{"formula": "orthorhombic ZnHgCd₂Se₃S", "sg": "Pmm2, No. 25", "case": "+1.2% biaxial strain in the (001) plane", "xc": "Stillinger-Weber (force field)", "remark": "without LO-TO splitting", "highest Γ-point phonon frequency [cm-1]": 411}
{"formula": "tetragonal Pd₄Ru₂Sc₃Zr₃", "sg": "I4/mmm, No. 139", "xc": "r²SCAN", "remark": "without LO-TO splitting", "highest Γ-point phonon frequency [cm-1]": 262}
{"formula": "triclinic NS₂O", "sg": "P-1, No. 2", "case": "at 6 GPa", "xc": "PET-OMAD-S+D3(BJ) (machine-learned potential)", "remark": "without LO-TO splitting", "highest Γ-point phonon frequency [cm-1]": 1125}
{"formula": "monoclinic PbSnGe₄S₂Te₄", "sg": "Cm, No. 8", "case": "+3% biaxial strain in the (001) plane", "xc": "r²SCAN", "remark": "without LO-TO splitting", "highest Γ-point phonon frequency [cm-1]": 224}